DFT results

crystal & functional & smallest bond length between O of the adsorbate and Ru of the surface [Å] & smallest bond length between C of the adsorbate and Ru of the surface [Å] & smallest bond length between Si of the adsorbate and Ru of the surface [Å] & r$_{max}$(O–C), adsorbate-internal bonds [Å] & r$_{max}$(C–C), adsorbate-internal bonds [Å] & O–Si bond length in the adsorbate [Å] \\
\hline
Ru(0001) with adsorbed SiOC(CF$_3$)(CHC(CF$_3$)(O)) & rev-vdW-DF2 & 2.21 & 2.12 & 2.31 & 1.43 & 1.53 & 1.68 \\